Calculated properties

Q: What does DFT-r2SCAN give for V_O + 2 H near the a-Al₂O₃/a-InGaZnO₄ interface (2.5 Å into the amorphous InGaZnO4 from interface 2) (remark: one site in one model; includes a wider rearrangement of the stack; not checked against measurements)?
A: The Eb (positive = bound) vs. 2 isolated interstitial H atoms 4.7 Å into a-InGaZnO₄, EF at the CBM of a-InGaZnO₄ is -0.84 eV.